Simulation summary

[rev-vdW-DF2] a-SiO2 (4.1 OH/nm²), band of the O-H stretch of hydrogen-bonded OH bonded to Si (the 2nd highest in wavenumber of 3 such; one mode per cell) at the reacting site after the step O-H* + SiMe3(NMe2) → O-SiMe2(NMe2)* + CH4, 1.5 nm² surface cell (remark: not checked against measurements; one small patch, and a learned potential made the glass; the product may have lower forms): infrared intensity (per cell, field normal to the surface) = 0.9 km/mol
[PBEsol] H:Si(001)-2×1, band of the wag of GeH2 bonded to two Si (mixed with the twist of GeH2 bonded to two Si; one mode per cell) at the reacting site before the step H* + H* → H2(g) (with one atom from each of two neighbouring top atoms that aren't dimerised (SiH-H and GeH-H); each site atom also has an outer H), 2.4 nm² surface cell (remark: not checked against measurements; rough, from few k-points): infrared intensity (per cell, summed over both in-plane directions) = 390 km/mol